| Crystal | Symmetry | System | Theory | Result |
|---|---|---|---|---|
| cobalt digermanide | Cmce | under biaxial strain of +1.5% in the (100) plane | r²SCAN | electronic density of states near the Fermi level (within about 0.4 eV) 0.417 states/eV per atom; energy difference ΔE with respect to the unstrained lattice 5.196 meV per atom; average in-plane normal stress (+ tensile, − compressive) 3.932 GPa |
| ordered CrSb₀.₂₅P₁.₇₅ | P1 | at 10 GPa | HSE | electronic density of states near the Fermi level (within about 0.4 eV) 0.166 states/eV per atom |